1. rhombohedral ordered Al0.5In1.5Ge2O7 (No. 166): TM volume per atom 10.3 Å3/atom